{"compound": "InAu2Sb", "space_group": "Pm", "method": "MACE-MPA-0 (machine-learned potential)", "E_form [eV/atom]": -0.13}
{"compound": "ZrMo₂SiC₄", "space_group": "P3m1, No. 156", "system": "(101̄0)-plane biaxial strain: +1%", "method": "PBEsol", "min. optical phonon freq. at Γ (imag. as negative) [cm^-1]": 82.15}
{"compound": "Pt₅Mg", "space_group": "P4/mmm, No. 123", "system": "at the lattice parameters of Pt₅Ag", "method": "MACE-MPA-0 (machine-learned potential)", "remark": "without LO-TO splitting", "highest phonon wavenumber at q = 0 (without LO–TO splitting) [cm^-1]": 261}
{"compound": "WPt5", "space_group": "P-62m", "method": "HSE06", "min. optical phonon freq. at Γ (imag. as negative) [cm^-1]": 70.22}